Simulation summary

formula	symmetry	case	functional	remark	result	experiment
strontium gold copper silicide (SrAuCuSi<sub>2</sub>)	I-4m2	+0.8% uniaxial strain along [001]	PET-OMAD-S (machine-learned potential)	without LO-TO splitting	highest phonon wavenumber at q = 0 (without LO–TO splitting) 361 1/cm	-
CaMgAl	P4/nmm	at 2 GPa	r2SCAN	-	lattice parameter a 4.317 Å; c-axis length 8.055 Å; density ρ 2.022 g/cm³; avg. NN distance r<sub>NN</sub> 2.993 Å; avg. NN distance at the Al site (9 neighbors) 3.068 Å	-
neodymium iron silicide (NdFeSi<sub>3</sub>)	I4mm	-	PBEsol+U	-	density of states N(E) averaged over approximately E<sub>F</sub> ± 0.2 eV 1.246 states/eV per atom; degree of spin polarisation around E<sub>F</sub> 64.37 %; maximum atom-resolved spin moment 3.108 Bohr magnetons	-
zinc-blende ZnS	-	-	DD-r²SCANH	-	calculated band gap E<sub>g</sub> 3.93 eV	band gap 3.6 eV (sphalerite, at Γ)
calcium gallium nitride (CaGaN)	P4/nmm	-	LDA	-	ΔH<sub>f</sub> -0.92 eV/atom	-
orthorhombic PbCl<sub>2</sub>	-	at 8 GPa	r2SCAN	-	maximum distance from Pb to its first-shell neighbors 2.966 Å; volumetric strain -15.18 %	-
Co-Pd-Ni compound Co<sub>2</sub>PdNi<sub>2</sub>	C2/m	-	PBEsol	-	average volume per atom 11.3 Å3/atom	-
Pt-Ni-Al compound PtNiAl<sub>2</sub>	Fm-3m	-	r2SCAN	-	lattice parameter a 5.949 Å; density ρ 9.708 g/cm³; avg. NN distance r<sub>NN</sub> 2.576 Å; minimum distance from Pt to any other atom 2.576 Å	-